DFT results

| Crystal | Symmetry | Functional | States at the Fermi level [per eV per atom] |
|---|---|---|---|
| EuCaPBr | R3m, no. 160 | r2SCAN+rVV10 | 0.20 |
| La₃CaAs₄ | Pm3̄m, no. 221 | r2SCAN+rVV10 | 0.65 |
| FeZrSc₂ | Imm2, no. 44 | DFT (r2SCAN) | 0.96 |
| SnGaMg | I4mm, no. 107 | DFT (r2SCAN) | 0.41 |
| HfYSi | P4/nmm, no. 129 | DFT (r2SCAN) | 0.59 |
| Cd₂MgLa | Fm3̄m, no. 225 | DFT (r2SCAN) | 0.40 |
| SnAg₆Sb | Pmm2, no. 25 | DFT (r2SCAN) | 0.22 |
| LaZr3 | P4/mmm | DFT (r2SCAN) | 1.29 |